| Formula | Space group | Case | Theory | Remark | Result |
|---|---|---|---|---|---|
| MnCo2Al | Pm-3m | - | PBEsol | - | DOS spin polarization near E_F 70.89 %; maximum local spin moment 2.466 μ_B; total energy with respect to the Fm3̄m-ordered phase 44.30 meV per atom |
| C6Cl2N2S4 | P21/c | -1.2% biaxial strain in the (001) plane | HSE06+D3 | - | calculated E_g (direct) 1.569 eV; hole effective mass m_h* harmonically averaged over directions 4.137 mₑ |
| AlIn₄P₄As | #160 | - | r2SCAN | - | ΔE_f -0.42 eV atom⁻¹ |
| Ni3N2 | R-3c | - | PET-OMat-S (machine-learned potential) | - | ΔE_f 0.40 eV atom⁻¹ |
| AlInCdSe₄ | #82 | - | r2SCAN | - | calculated VBM–CBM gap 1.91 eV |
| W₂GePt₃ | #8 | - | PET-OMAD-S (machine-learned potential) | - | ΔE_f -0.13 eV atom⁻¹ |
| Al₃Ti₄ | #191 | [112̄0] axis strained uniaxially by +2% | HSE06 | - | average volume per atom 16.3 Å^3/atom |
| CO2 | Cc | - | HSE06 | - | calculated E_g (direct) 9.756 eV |
| Cu₃AgNi₂ | #123 | - | r2SCAN | - | N(E) within ~0.2 eV of E_F 0.852 states/eV per atom; Hill shear modulus 36.08 GPa; Hill Young's modulus E_H 100.8 GPa; elastic constant C11 219.8 GPa; elastic constant C12 110.9 GPa; elastic constant C13 161.7 GPa |
| Hf₂SrBaO₆ | #123 | - | PBEsol | - | average volume per atom 14.0 Å^3/atom |
| InPd₅ | #12 | - | r2SCAN | - | mean bond length between the In site and its 12 nearest neighbours 2.806 Å |
| Be₂KBO₃F₂ | #167 | - | rSCAN | doubtful: it includes the strain energy of another functional's geometry | ΔE_f -3.09 eV atom⁻¹ |
| Sn₂As₃O₁₀ | #8 | in the unit cell of Sn₂P₃O₁₀ | r2SCAN | - | N(E) within ~0.4 eV of E_F 0.179 states/eV per atom |
| HgTa₈ | #139 | - | PET-MAD-S 1.6 (machine-learned potential) | - | average volume per atom 18.2 Å^3/atom |
| CuC4N6 | P42/mnm | - | PBEsol | without LO-TO splitting | top zone-centre optical mode 2335 1/cm |
| GaSc3N3As | P3m1 | - | PET-MAD-S 1.6 (machine-learned potential) | - | minimum optical phonon frequency ω_min at the Γ point (imaginary modes negative) 42.55 1/cm |
| CuRhMg₅ | #123 | - | AM05 | - | bulk modulus B 60 GPa |
| AlGa₆P₆As | #160 | under 2 GPa pressure | SevenNet-0+D3(BJ) (machine-learned potential) | - | average volume per atom 20.0 Å^3/atom |
| YGaN2 | R-3m | - | SevenNet-0 (machine-learned potential) | - | Hill shear modulus 31.83 GPa; Hill Young's modulus E_H 89.92 GPa; elastic constant C11 249.8 GPa; elastic constant C12 162.1 GPa; elastic constant C13 115.9 GPa; elastic constant C33 260.0 GPa |
| Co₂Ti₃ZrSi₂ | #6 | - | PET-OMat-S (machine-learned potential) | - | Hill shear modulus 62.91 GPa; Hill Young's modulus E_H 165.2 GPa; ν_VRH 0.313; aggregate compressional wave velocity V_P 6.430 km/s; S-wave velocity of the polycrystalline material 3.357 km/s; θ_D from elastic constants 451.4 K |
| Zn₂HgBeS₃Se | #8 | - | PBEsol | without LO-TO splitting | top zone-centre optical mode 504 1/cm |
| PbBaCl₄ | #123 | - | SCAN | - | m_e* 0.46 mₑ |
| Ni₄Pt₂FeMn | #115 | - | r2SCAN | - | N(E) within ~0.4 eV of E_F 0.787 states/eV per atom; DOS spin polarization near E_F -59.25 %; maximum local spin moment 3.771 μ_B |
| La2S2HF | Pmma | - | HSE06 | - | theoretical density 5.332 g/cm3; average nearest-neighbour interatomic distance 2.593 Å |